At the PBEsol at r2SCAN's lattice level, O on C's site next to Sn on C's site in C in Fd-3m (charge 0, Cs symmetry) shows a mean distance from O to 2 C neighbours (for the defect's O) of 1.397 Å.